Computed values

Q: What does r2SCAN+rVV10 give for C<sub>14</sub>H<sub>8</sub>ClCrHgNO<sub>3</sub> (P2<sub>1</sub>)?
A: The nitrogen electric field gradient (V<sub>zz</sub>) is -8.64 ×10²¹ V/m², the EFG asymmetry parameter η at the N site is 0.22, the magnitude of the N quadrupole coupling constant is 4.27 MHz, the highest N NQR frequency is 3.44 MHz, the chromium electric field gradient (V<sub>zz</sub>) is 3.54 ×10²¹ V/m² and the EFG asymmetry parameter η at the Cr site is 0.05.